| formula | symmetry | functional | result | measured |
|---|---|---|---|---|
| Hf2Ti3S2 | C2/m | DFT-r2SCAN | mass per unit volume 8.10 g/cm^3; energy above the convex hull of competing phases 128 meV/atom; energy of cohesion 5.58 eV atom⁻¹; DOS at the Fermi level 0.68 per eV per atom | - |
| MnCrF5 | C2/c | DFT-r2SCAN | mass per unit volume 3.73 g/cm^3; energy above the convex hull of competing phases 13 meV/atom; energy of cohesion 4.59 eV atom⁻¹ | MnCrF5 (orthorhombic): density 3.73 g/cm³ (X-ray density) |
| Al2Si3O8F2 | P1 | DFT-r2SCAN | mass per unit volume 2.86 g/cm^3; energy of cohesion 6.27 eV atom⁻¹ | - |
| CuTaO3 | C2/m | DFT-r2SCAN | mass per unit volume 6.69 g/cm^3; energy above the convex hull of competing phases 45 meV/atom; energy of cohesion 6.35 eV atom⁻¹ | - |